r2SCAN+rVV10 run on InGa3S4 in P3m1, #156, (0001)-plane biaxial strain: +2% finished: hole conductivity effective mass (directional harmonic mean) = 0.412 m0, strain energy = 7.375 meV/atom, average of the two in-plane principal stresses (tension taken as positive) = 2.511 GPa
DFT (LDA) run on α-MoTe2, +1.2% [1-100] uniaxial strain finished: hole conductivity effective mass (directional harmonic mean) = 1.442 m0, strain energy = 1.300 meV/atom, longitudinal stress in uniaxial tension (+) or compression (−) = 1.491 GPa
rev-vdW-DF2 run on PbZrO3 in P4mm, +2% biaxial strain in the (001) plane, other dimensions held finished: hole conductivity effective mass (directional harmonic mean) = 0.608 m0
DFT (PBEsol) run on Ga3AlP4 in Amm2, #38 finished: hole conductivity effective mass (directional harmonic mean) = 0.235 m0
DFT (PBEsol) run on rhombohedral YOF in R-3m, #166, +2.4% biaxial (0001) strain at constant perpendicular cell length finished: hole conductivity effective mass (directional harmonic mean) = 2.584 m0, average of the two in-plane principal stresses (tension taken as positive) = 7.399 GPa
DFT (PBEsol) run on Pb5SeTe4 in R-3m (remark: doubtful) finished: hole conductivity effective mass (directional harmonic mean) = 0.106 m0
DFT (PBEsol) run on KCuH2O2 in C2, #5, at 5 GPa (remark: doubtful) finished: hole conductivity effective mass (directional harmonic mean) = 3.428 m0
mBJ run on Hg3S2Se in R3 finished: hole conductivity effective mass (directional harmonic mean) = 0.177 m0
MS2 run on HfSnO4 in I41/a, #88, at 12 GPa finished: hole conductivity effective mass (directional harmonic mean) = 1.737 m0
mBJ run on Zn2SSe in P3m1, #156, (0001)-plane biaxial strain: +2% finished: hole conductivity effective mass (directional harmonic mean) = 0.653 m0
DFT (PBEsol) run on GeC3O8 in C2, #5 finished: hole conductivity effective mass (directional harmonic mean) = 2.082 m0
DFT (PBEsol) run on Cu2In2S3Se in C2, #5, at the lattice parameters of Cu2Ga2S3Se (remark: doubtful: the gap is so narrow that the bands may be inverted) finished: hole conductivity effective mass (directional harmonic mean) = 0.188 m0